According to HSE06, interstitial C near the polar-face SiO<sub>2</sub>/4H-SiC interfaces, model 3 (1.3 Å into a-SiO<sub>2</sub> from interface 1 (Si-face 4H-SiC(0001)/SiO<sub>2</sub>), coordinated by 1 O and 1 Si in charge state +2, by 1 O and 2 Si in charge state -2) (remark: one site in one model; includes a wider rearrangement of the stack; this method missed its lab check) has a vertical +1 → 0 trap level referenced to the VBM of 4H-SiC of 1.13 eV, a Franck-Condon shift in the final state of the +1 → 0 charge transition of 0.77 eV, a vertical 0 → +1 trap level referenced to the VBM of 4H-SiC of -0.13 eV, a Franck-Condon shift in the final state of the 0 → +1 charge transition of 0.49 eV and a ΔQ = (Σ m<sub>i</sub> ΔR_i²)^½ between charge states +1 and 0 of 1.4 amu^½ Å.